Simulation summary

We ran DFT-r2SCAN on MgNb2Pd9 [P4/mmm] and found that its unscreened plasma frequency is 2.09 eV, its rms Fermi velocity ⟨v_F²⟩^(1/2) is 3.47 ×10⁵ m/s, its ρλ is 46.3 ×10⁻¹⁶ Ω m², its plasma frequency along the direction where it is lowest is 1.52 eV, its ħω_p (max) is 2.33 eV and its best-axis ρλ is 36.5 ×10⁻¹⁶ Ω m².
When Ru₂MnLa₂ [Immm, #71] is calculated with DFT-r2SCAN, the unscreened plasma frequency is 3.03 eV, the rms Fermi velocity ⟨v_F²⟩^(1/2) is 3.65 ×10⁵ m/s, the ρλ is 21.9 ×10⁻¹⁶ Ω m², the plasma frequency along the direction where it is lowest is 2.78 eV, the ħω_p (max) is 3.18 eV and the best-axis ρλ is 21.3 ×10⁻¹⁶ Ω m².
We ran DFT-r2SCAN on Al₅Fe₆Cr [Cmmm, #65] and found that its unscreened plasma frequency is 2.39 eV, its rms Fermi velocity ⟨v_F²⟩^(1/2) is 2.26 ×10⁵ m/s, its ρλ is 20.7 ×10⁻¹⁶ Ω m², its plasma frequency along the direction where it is lowest is 1.19 eV, its ħω_p (max) is 3.13 eV and its best-axis ρλ is 13.0 ×10⁻¹⁶ Ω m².
We ran DFT-r2SCAN on Pt₅CaSi₂ [Immm, #71] and found that its unscreened plasma frequency is 4.25 eV, its rms Fermi velocity ⟨v_F²⟩^(1/2) is 6.18 ×10⁵ m/s, its ρλ is 17.6 ×10⁻¹⁶ Ω m², its plasma frequency along the direction where it is lowest is 3.31 eV, its ħω_p (max) is 5.68 eV and its best-axis ρλ is 9.64 ×10⁻¹⁶ Ω m².